First-principles data

## Al6P2As3Sb in Pmm2, V_Al^{0} center (site 2 of 6), 24-atom supercell, elemental reference states
DFT-HSE06 results
remark: doubtful: it includes the strain energy of another functional's geometry
formation energy: 5.3 eV